Simulation summary

* ordered In0.25Al0.75N (P2_1, No. 4), C at the N position (site 1 of 4), 1 in 16: GW (G₀W₀@r2SCAN) theoretical widest gap in the density of states around EF 1.979 eV, theoretical occupied-unoccupied gap 1.659 eV
* ordered In0.4Ga0.6P0.4Sb0.6 (Cm, No. 8), (010) surface plane, 6.4 Å film: r²SCAN surface formation energy 0.6 J/m2
* Ti3Rh2Pt2 (C2/m, No. 12), (001) surface plane, 6.3 Å film: SG4 surface formation energy 2.4 J/m2
* PtZn3 (Pm-3m): r2SCAN+rVV10 density of states within about 0.4 eV of the Fermi energy 0.270 states/eV per atom
* TiRh3In2 (Cmmm, No. 65): r²SCAN E_f -0.7 eV atom⁻¹
* Ti2Cr2GaS8 (Imm2, No. 44), neutral Ti-site vacancy, 26-atom cell: r²SCAN (remark: doubtful: the average over energy may be far from the value at the Fermi level itself, and can even change the other way) density of states within about 0.4 eV of the Fermi energy 0.126 states/eV per atom, spin polarization near the Fermi level 62.21 %
* Pt8Cu (I4/mmm, No. 139), Ni at the Pt position (next to 2 Cu and 10 Pt), 4.17% Ni: r²SCAN (remark: doubtful) total magnetic moment per cell 2.097 μ_B
* Bi2O2Te (I4/mmm), Sr substituting for Bi, 1 in 10: HSE06 theoretical widest gap in the density of states around EF 0.614 eV, theoretical occupied-unoccupied gap 0.000 eV
* Sc6RhAs2 (P-62m, No. 189), (10-10) surface plane, 6.3 Å film: PBEsol E_vac − EF 3.2 eV
* Fe6SiGe2 (P-62m): PET-OMat-S (machine-learned potential) cell volume per atom 12 A^3/atom
* Cu2CdO4 (I4_1/a, No. 88), N at the O position, 1 in 16: DSH total magnetic moment per cell 1 μ_B
* NiAu5 (C2/m, No. 12): PET-OMat-S (machine-learned potential) minimum optical phonon frequency ω_min at the Γ point (imaginary modes negative) 43.33 cm⁻¹